DFT results

Calculations on oxygen vacancy in amorphous InGaZnO4 (cooling rate 270 K/ps) (mean across samples) with HSE06 + transition-state theory with r2SCAN prefactors (remark: a learned potential made the glass; not checked against measurements) yield a diffusion activation energy of the defect (charge state +2, 100–400 °C) of 1.45 eV.

Calculations on V_O in a-In-Zn-O (In:Zn = 1:2) (realization no. 5 of the 156-atom cell) with HSE06 + transition-state theory with r2SCAN prefactors (remark: a learned potential made the glass; not checked against measurements; the highest saddle's energy is only estimated) yield a diffusion activation energy of the defect (charge state +2, 100–400 °C) of 1.03 eV and a log10 of the diffusion pre-exponential factor D0 in cm²/s, charge state +2, 100 to 400 °C of -1.6.

With HSE06 (relaxed in HSE06) + transition-state theory with r2SCAN prefactors, we obtain for V_O in a-Ga-Zn-O (Ga:Zn = 1:5) (realization no. 1 of the 150-atom cell) (remark: a learned potential made the glass; not checked against measurements; the highest saddle's energy is only estimated) a diffusion activation energy of the defect (charge state +2, 100–400 °C) of 1.48 eV and a log10 of the diffusion pre-exponential factor D0 in cm²/s, charge state +2, 100 to 400 °C of -1.6.

With DD-PBE0 + transition-state theory with r2SCAN prefactors, we obtain for oxygen vacancy in 3:1:1 amorphous In-Ga-Zn oxide (In:Ga:Zn cation ratio) (realization no. 7 of the 168-atom cell) (remark: a learned potential made the glass; not checked against measurements; the highest saddle's energy is only estimated; corrected for the glass's own relaxation) a diffusion activation energy of the defect (charge state +2, 100–400 °C) of 0.82 eV and a log10 of the diffusion pre-exponential factor D0 in cm²/s, charge state +2, 100 to 400 °C of -2.0.

Calculations on a-In-Ga-O (In:Ga = 1:1) containing an H_i defect (realization no. 6 of the 180-atom cell) with HISS + transition-state theory with r2SCAN prefactors (remark: a learned potential made the glass; the activation energy is too high, to judge by measurements) yield a diffusion activation energy of the defect (charge state +1, 100–400 °C) of 1.50 eV and a log10 of the diffusion pre-exponential factor D0 in cm²/s, charge state +1, 100 to 400 °C of -1.4.

With r2SCAN + transition-state theory, we obtain for interstitial H in amorphous In-Ga-Zn oxide (In:Ga:Zn = 4:1:1) (mean over samples) (remark: a learned potential made the glass; the activation energy is too high, to judge by measurements) a diffusion activation energy of the defect (charge state +1, 100–400 °C) of 1.27 eV.

Calculations on a-In-Ga-O (In:Ga = 1:5) containing an H_i defect (mean across samples) with HSE06 + transition-state theory with r2SCAN prefactors (remark: a learned potential made the glass; the activation energy is too high, to judge by measurements) yield a diffusion activation energy of the defect (charge state +1, 100–400 °C) of 1.37 eV.

Calculations on oxygen vacancy in 4:2:3 amorphous In-Ga-Zn oxide (In:Ga:Zn cation ratio) (realization no. 6 of the 168-atom cell) with HISS + transition-state theory with r2SCAN prefactors (remark: a learned potential made the glass; not checked against measurements; corrected for the glass's own relaxation) yield a diffusion activation energy of the defect (charge state +2, 100–400 °C) of 1.24 eV and a log10 of the diffusion pre-exponential factor D0 in cm²/s, charge state +2, 100 to 400 °C of -0.6.

Calculations on a-In-Ga-O (In:Ga = 3:1) containing an H_i defect (realization no. 5 of the 180-atom cell) with HISS + transition-state theory with r2SCAN prefactors (remark: a learned potential made the glass; the activation energy is too high, to judge by measurements) yield a diffusion activation energy of the defect (charge state +1, 100–400 °C) of 1.59 eV and a log10 of the diffusion pre-exponential factor D0 in cm²/s, charge state +1, 100 to 400 °C of -0.6.

Calculations on a-Ga-Zn-O (Ga:Zn = 1:1) containing an H_i defect (realization no. 3 of the 162-atom cell) with HSE06 (relaxed in HSE06) + transition-state theory with r2SCAN prefactors (remark: a learned potential made the glass; the activation energy is too high, to judge by measurements; the highest saddle's energy is only estimated) yield a diffusion activation energy of the defect (charge state +1, 100–400 °C) of 1.32 eV and a log10 of the diffusion pre-exponential factor D0 in cm²/s, charge state +1, 100 to 400 °C of -0.4.

Calculations on interstitial hydrogen in amorphous indium tin zinc oxide (In:Sn:Zn = 3:1:2) (realization no. 4 of the 145-atom cell) with HSE06 (relaxed in HSE06) + transition-state theory with r2SCAN prefactors (remark: a learned potential made the glass; the activation energy is too high, to judge by measurements) yield a diffusion activation energy of the defect (charge state +1, 100–400 °C) of 1.07 eV and a log10 of the diffusion pre-exponential factor D0 in cm²/s, charge state +1, 100 to 400 °C of -2.1.

With HSE06 + transition-state theory with r2SCAN prefactors, we obtain for an O vacancy in amorphous In-Ga oxide (In:Ga = 1:2) (180-atom sample no. 3) (remark: a learned potential made the glass; not checked against measurements) a diffusion activation energy of the defect (charge state +2, 100–400 °C) of 1.00 eV and a log10 of the diffusion pre-exponential factor D0 in cm²/s, charge state +2, 100 to 400 °C of -1.1.

Calculations on oxygen vacancy in 2:1:1 amorphous In-Ga-Zn oxide (In:Ga:Zn cation ratio) (realization no. 7 of the 171-atom cell) with HSE06 (relaxed in HSE06) + transition-state theory with r2SCAN prefactors (remark: a learned potential made the glass; not checked against measurements; corrected for the glass's own relaxation) yield a diffusion activation energy of the defect (charge state +2, 100–400 °C) of 1.20 eV and a log10 of the diffusion pre-exponential factor D0 in cm²/s, charge state +2, 100 to 400 °C of -1.9.

With r2SCAN + transition-state theory, we obtain for an O vacancy in amorphous In-Ga-Zn oxide (In:Ga:Zn = 10:1:1) (177-atom sample no. 2) (remark: a learned potential made the glass; not checked against measurements) a diffusion activation energy of the defect (charge state +2, 100–400 °C) of 1.20 eV and a log10 of the diffusion pre-exponential factor D0 in cm²/s, charge state +2, 100 to 400 °C of -2.2.

Calculations on oxygen vacancy in 1:2:1 amorphous In-Ga-Zn oxide (In:Ga:Zn cation ratio) (mean across samples) with DD-PBE0 + transition-state theory with r2SCAN prefactors (remark: a learned potential made the glass; not checked against measurements) yield a diffusion activation energy of the defect (charge state +2, 100–400 °C) of 1.56 eV.

With DD-PBE0 + transition-state theory with r2SCAN prefactors, we obtain for an O vacancy in amorphous In2O3 (mean over samples) (remark: a learned potential made the glass; not checked against measurements) a diffusion activation energy of the defect (charge state +2, 100–400 °C) of 1.13 eV.